{"formula": "tetragonal W3Mo3Pt2", "sg": "P-4m2", "case": "neutral vacant Pt site (next to 8 Mo and 4 W), 32-atom simulation cell", "xc": "DFT (PBEsol)", "DOS within ~0.4 eV of E_F [states/eV per atom]": 0.855}
{"formula": "monoclinic Rh10GeAs4", "sg": "C2/m", "xc": "MS-B86bl", "DOS within ~0.4 eV of E_F [states/eV per atom]": 0.414}
{"formula": "SiSn", "sg": "P63mc", "case": "(11-20) surface, 6.3 Å film, hydrogen-capped", "xc": "DFT-LDA", "electron affinity (EA) [eV]": 3.11}
{"formula": "cubic MgYAuCu(110)", "sg": "F-43m", "case": "7.1 Å thick film", "xc": "DFT (PBEsol)", "remark": "doubtful", "DOS within ~0.2 eV of E_F [states/eV per atom]": 0.530}
{"formula": "Cu5Sb", "sg": "C2/m", "case": "(010) surface, 3.7 Å film", "xc": "r2SCAN meta-GGA", "specific surface energy [J/m2]": 1.16}
{"formula": "MgAs4", "sg": "P21/c", "xc": "r2SCAN meta-GGA", "threshold energy for strong absorption (10 per micrometer) [eV]": 1.867, "reflectance (589 nm) [%]": 38.59, "n at 589 nm": 4.150, "absorption index k at 589 nm": 0.715, "n at 193 nm": 1.524, "absorption index k at 193 nm": 2.471}
{"formula": "Zn2Ga", "sg": "I4/mmm", "case": "neutral N interstitial, 27-atom cell", "xc": "HSEsol", "DOS within ~0.4 eV of E_F [states/eV per atom]": 0.221}
{"formula": "triclinic Fe4Co6NiPd5", "sg": "P-1", "xc": "EAM (force field)", "atomic volume [Å³/atom]": 12.5}
{"formula": "orthorhombic TaMoB(001)", "sg": "Cmcm", "case": "7.9 Å thick film", "xc": "rev-vdW-DF2", "DOS within ~0.2 eV of E_F [states/eV per atom]": 0.705}
{"formula": "orthorhombic Sn3SiGe4C8", "sg": "Fmm2", "xc": "N12-SX", "calculated energy band gap [eV]": 2.32}
{"formula": "triclinic HgZn5S4Se2", "sg": "P1", "case": "neutral S on the Se site (next to 4 Zn), 24-atom simulation cell, with respect to the elemental phases", "xc": "r2SCAN meta-GGA", "formation enthalpy [eV]": -0.19}
{"formula": "tetragonal Hf5Te4", "sg": "I4/m", "xc": "rev-vdW-DF2", "remark": "doubtful: it includes the strain energy of another functional's geometry", "enthalpy of formation [eV per atom]": -0.60}
{"formula": "tetragonal MgZr2Au3", "sg": "P4/mmm", "xc": "r2SCAN meta-GGA", "DOS within ~0.2 eV of E_F [states/eV per atom]": 0.732}
{"formula": "orthorhombic Ti5Sb", "sg": "Cmmm", "xc": "TM", "DOS within ~0.2 eV of E_F [states/eV per atom]": 1.145}
{"formula": "Au4Cu4Ge", "sg": "I4/mmm", "case": "(001) surface, 3.8 Å film", "xc": "r²SCAN+SOC", "remark": "doubtful: it includes the strain energy of another functional's geometry", "specific surface energy [J/m2]": 1.23}
{"formula": "rhombohedral Hf2GaAl3", "sg": "R-3m", "case": "neutral Hf on the Ga site, 24-atom simulation cell", "xc": "r2SCAN meta-GGA", "mean outward NN displacement Δr around the defect [Å]": 0.044, "maximum host-atom displacement [Å]": 0.050}
{"formula": "hexagonal Mg3YZn3(0001)", "sg": "P63/m", "case": "11.4 Å thick film", "xc": "DFT (PBEsol)", "specific surface energy [J/m2]": 1.06}
{"formula": "trigonal Mg3RhPt2", "sg": "P-3m1", "xc": "DFT (PBEsol)", "remark": "without LO-TO splitting", "ω_max(Γ) [cm-1]": 326}
{"formula": "chalcopyrite CuGaTe2", "case": "substitutional Se impurity at the Cu site, substitution level 1/16", "xc": "DFT (PBEsol)", "remark": "doubtful", "M_tot per cell [Bohr magnetons]": 0.266, "max. atomic spin moment m_s [Bohr magnetons]": 0.095}
{"formula": "triclinic Ba2PN3", "sg": "P-1", "xc": "HSE06 hybrid DFT", "calculated energy band gap [eV]": 2.93}
{"formula": "TaWMoP3", "sg": "Pmm2", "case": "neutral P vacancy (site 6 of 6), 48-atom cell", "xc": "r2SCAN meta-GGA", "mean outward NN displacement Δr around the defect [Å]": 0.026, "maximum host-atom displacement [Å]": 0.085}
{"formula": "monoclinic Cu2ZnGeTeSe3", "sg": "Cm", "xc": "r2SCAN meta-GGA", "atomic volume [Å³/atom]": 23.1}
{"formula": "monoclinic Ga2Al2PSbAs2", "sg": "Pm", "xc": "r2SCAN meta-GGA", "G_VRH [GPa]": 44.12, "E_VRH [GPa]": 109.8, "mixing energy relative to Ga2Al2PAs3 and Ga2Al2PSb3 in the Pmm2 structure [meV atom⁻¹]": 19.80, "Poisson's ratio ν_H in the Hill approximation": 0.244, "Vickers hardness H_V from an empirical formula [GPa]": 6.662, "isotropic aggregate V_P [km/s]": 5.470}
{"formula": "orthorhombic TaW2Mo", "sg": "Imm2", "case": "neutral vacant Mo site, 36-atom simulation cell, with respect to the elemental phases", "xc": "r²SCAN+SOC", "remark": "doubtful: it includes the strain energy of another functional's geometry", "formation enthalpy [eV]": 4.37}
{"formula": "Ta4NbC5", "sg": "I4/m", "case": "(001) surface, 4.4 Å film", "xc": "HSE12s", "remark": "doubtful: it includes the strain energy of another functional's geometry", "specific surface energy [J/m2]": 1.92}
{"formula": "BaRhIrSn2", "sg": "P4/nmm", "case": "Ag substituting for Rh, 25% Ag", "xc": "OFR2", "DOS within ~0.4 eV of E_F [states/eV per atom]": 0.678}
{"formula": "rhombohedral Ag3SbSe3", "sg": "R-3", "case": "neutral interstitial He, 28-atom simulation cell", "xc": "DFT (PBEsol)", "maximum host-atom displacement [Å]": 0.093}
{"formula": "PbSbO2I", "case": "(110)-oriented slab, slab thickness of about 11 Å, indexed in the ordered cell, I atoms nearest the surface replaced with Br", "xc": "DFT-LDA", "electron affinity (EA) [eV]": 3.77}
{"formula": "monoclinic Ba2Y4Se3S3", "sg": "C2/m", "xc": "r2SCAN meta-GGA", "average distance from S to its 6 nearest neighbors [Å]": 2.940, "average distance from Se to its 6 nearest neighbors [Å]": 2.976}
{"formula": "trigonal RuCoCu2Al6", "sg": "P3m1", "case": "neutral interstitial H, 30-atom simulation cell, with respect to the elemental phases", "xc": "r²SCAN+rVV10", "formation enthalpy [eV]": -0.01}
{"formula": "orthorhombic Al2AsSb", "sg": "Pmc21", "xc": "PET-MAD-S 1.6 (machine-learned potential)", "lowest Γ-point phonon frequency excluding acoustic modes (imaginary reported as negative) [cm-1]": 54.70}
{"formula": "monoclinic Ga6AlP3As4", "sg": "Cm", "case": "neutral vacant As site (site 1 of 4), 42-atom simulation cell", "xc": "DD-PBE0", "remark": "doubtful", "M_tot per cell [Bohr magnetons]": 1}